Calculated properties

C2BiO3 (#12) was studied in TPSSh, where its calculated lowest direct bandgap equals 3.481 eV.
LiLaPtSn (#216) (with the lattice vectors of LiScPtSn) was studied in PBEsol, where its calculated lowest direct bandgap equals 1.232 eV.
Within LAK, Sr2SiO4 (#139) (with the lattice vectors of Ca2SiO4) is found to have a calculated lowest direct bandgap of 5.141 eV.
In2B2O4SeS (#8) was studied in LDA, where its calculated lowest direct bandgap equals 1.179 eV.